First-principles data

rutile TiO2 with 1 Ti replaced by Zr in a supercell of 8 formula units, (110) film at -2% biaxial strain, space group Imm2, the ideal rutile cell's axes a ≤ b, single domain at 0 K and fixed strain | r2SCAN+rVV10 with PBEsol's Born charges and ε∞ (remark: this method missed its lab check; for one orientation of the dopants; the field probably drives it into or near another form; undoped rutile TiO2 comes out much too soft) | permittivity between fields of ±1 MV/cm (normal to the film) 236 | polarization induced by 1 MV/cm (normal to the film, in the stiffer sense) 18.53 μC/cm² | energy density stored at 1 MV/cm (normal to the film, in the stiffer sense) 10.15 J/cm³
*Co(CH2CHCH2) → *Co(CH2CHCH) + *H over Co(0001) | rev-vdW-DF2 | C-H distance in the transition state (breaking bond) 1.69 Å | magnitude of the transition state's imaginary frequency (rigid slab) 812 cm-1 | net Bader charge on the adsorbate in the transition state -0.38 e | zero-point correction to the forward barrier -0.16 eV
amorphous-phase Al3O3N, one Ar atom, at the bottleneck of one simulation cell, within a ring of 6 Al, 1 N and 5 O, centered 1.33 Å from the nearest atom of the unperturbed glass, shortest contact Ar···O 2.58 Å | transition-state theory on r2SCAN+rVV10 (remark: not checked against measurements; a learned potential made the glass; bonds of the glass change; a lower path may be missing; uncertain by an order of magnitude or more; a real film may be far more permeable) | log10 of the permeability in mol/(m s Pa) (that cell's, dilute gas, 25 °C) -114.4 | log10 of the permeability in mol/(m s Pa) (that cell's, dilute gas, 200 °C) -77.2 | log10 of the permeability in mol/(m s Pa) (that cell's, dilute gas, 400 °C) -58.4
polar orthorhombic (Pca21) HfO2 with Sc on 12.5% of the cation sites and F on 6.25% of the anion sites, σ = 0, single SQS configuration, Hf28Sc4O60F4 | DFT (LDA) (remark: not checked against measurements) | Hill bulk modulus 228 GPa | Hill shear modulus 113 GPa